Calculated properties

amorphous Ga2O3, one Ne atom, at one cell's lowest site, centred 2.28 Å from the nearest atom of the undisturbed glass, closest contact Ne to O 2.46 Å by r2SCAN on r2SCAN+rVV10 geometries (remark: not checked against measurements; a learned potential made the glass; bonds of the glass change) → solution energy (from the free gas, negative if bound) 0.50 eV
cubic V (Im3̄m), F bound to a monovacancy, fluorine uptake from HF with H₂ evolution, at a site bordered by 5 V, counting the cost of creating the vacancy by DFT-r2SCAN (remark: not checked against measurements; run without spin, though r2SCAN would give the crystal moments) → solution energy (without zero-point energy) 1.64 eV, solution energy (with zero-point energy) 1.58 eV
cubic IrAl (Pm3̄m), Ni_Ir by DFT-r2SCAN (remark: not checked against measurements; the ideal crystal is unstable in this method; may not be converged with the cell's size) → solution energy (against bulk Ni and bulk Ir) 0.69 eV
orthorhombic RhSi (Pnma), Au_Rh, chemical-potential range limited by precipitation of the pure elements or by vacancies forming spontaneously, without other compounds as competing phases by optB86b-vdW on r2SCAN geometries (remark: not checked against measurements) → solution energy (Rh-rich, Au from bulk Au) 1.63 eV, solution energy (Si-rich, Au from bulk Au) 0.06 eV
RuO2 (P42/mnm), P trapped at a vacancy of Ru, P next to 6 O, including the vacancy's formation, P taken from P2 gas, removed Ru referred to the pure element by PBEsol on rescaled r2SCAN geometries (remark: not checked against measurements; run without spin, though r2SCAN would give the crystal moments) → solution energy (without zero-point energy) -3.13 eV, solution energy (with zero-point energy from r2SCAN) -3.07 eV
orthorhombic ZrSi₂ (Cmcm), Al_Si, most favorable crystallographically distinct site by optB86b-vdW on r2SCAN geometries (remark: not checked against measurements) → solution energy (against bulk Al and bulk Si) -0.06 eV
orthorhombic TiSi₂ (Cmcm), Agᵢ by optB86b-vdW on r2SCAN geometries (remark: not checked against measurements) → solution energy (against bulk Ag) 4.53 eV
tetragonal IrO₂ (P4₂/mnm), Moᵢ by optB86b-vdW on r2SCAN geometries (remark: not checked against measurements) → solution energy (against bulk Mo) 2.40 eV